Computed values

1. orthorhombic Zn₅MnSe₆ (No. 25), Bi(Se) (site 4 of 4), site fraction 1/12: DFT-HSE06 (remark: doubtful: the step to a band edge, which was taken from another method's bands, may not hold here) calculated occupied-unoccupied gap 0.000 eV
2. 2H-molybdenum disulfide, As(S), biaxial ε_∥ = +3.6% on (0001), doping level 1/16: PBE+D3(BJ) calculated occupied-unoccupied gap 0.000 eV, calculated widest DOS gap near the Fermi level E_F 0.209 eV
3. tetragonal Sc₂YN₃ (No. 123), Y(Sc) (q = 0) (site 2 of 3), 48 atoms per supercell: DFT (LDA) calculated occupied-unoccupied gap 0.000 eV
4. orthorhombic chromium sulfide bromide (No. 59), V(Cr) (q = 0), 36 atoms per supercell: DFT (LDA) calculated occupied-unoccupied gap 0.000 eV